DFT results

dried amorphous SiO2, with strained, exposed Si and 1.4 free OH per nm², MoCl5 adsorbed on a full inhibitor layer of aniline (bound by aniline → C6H6N* + H*; 1.4 per nm²), less one molecule per cell,, 1.45 nm² cell, gas at 10 Pa; transition-state theory on rev-vdW-DF2//r²SCAN+rVV10 (remark: not checked against measurements; one patch of a glass that a learned potential made; the slab has a lower form; with estimated vibrations); log10 of the equilibrium site occupancy (fraction of sites) by the intact molecule at 400 °C, neglecting reactions -8.9